r2SCAN gives the 193Ir Mössbauer spectrum of La2Rh3IrSi4 [P-4m2] an iridium isomer shift referenced to metallic iridium of 0.19 mm/s.
r2SCAN gives C15 Ru2La [Fd-3m, No. 227] a ⟨V_Bader⟩(La) of 19.4 Å^3 and a ⟨V_Bader⟩(Ru) of 18.7 Å^3.